Simulation summary

tetragonal Ba2Cu2F2STe (P4mm) / LDA (remark: doubtful: it includes the strain energy of another functional's geometry) / ΔE_f -2.2 eV atom⁻¹
Ac2Y4O8IBr (I4/mmm) / r²SCAN / mass density 6.088 g/cm³ / mean nearest-neighbor separation 2.430 Å / cell length a 5.726 Å / unit-cell parameter c 19.04 Å / average nearest-neighbor distance at the 4-coordinate Y site 2.197 Å